Simulation summary

Calculations on the reaction Si-O + H2O → Si-OH + H-O of one molecule with one Si-O bond in a-La2Si2O7 (at a representative 1.59 Å Si–O bond, with the attacked Si coordinated by 4 O, and the leaving O by 1 Si and 2 La at 95° and 119° to that bond) with r2SCAN+rVV10 (remark: this method missed its lab check on reaction energies; a learned potential made the glass; other bonds change too; the search is unsure in glasses with a metal; the attacked bond doesn't fully break) yield a reaction free energy ΔG (T = 25 °C, p = 1 bar for each gas) of 1.18 eV, a reaction free energy ΔG (T = 400 °C, p = 1 bar for each gas) of 1.83 eV and a reaction free energy ΔG (T = 900 °C, p = 1 bar for each gas) of 2.67 eV.